Calculated properties

ruthenium in P6_3/mmc, No. 194, triangular 10-atom Ru island on the (0001) surface, non-reconstructed, single atomic layer continuing the substrate stacking, 6×6 surface unit cell, A-step terminated (square microfacets); PBEsol; energy gain upon relaxation: 1.32 eV; avg. in-island bond length ⟨d⟩: 2.619 Å; mean height relative to the bare terrace: 1.99 Å